Calculated properties

When Li3Ba2MgBi4 in P-4m2 is calculated with r2SCAN+rVV10, the calculated SOC-corrected band gap is 0.00 eV.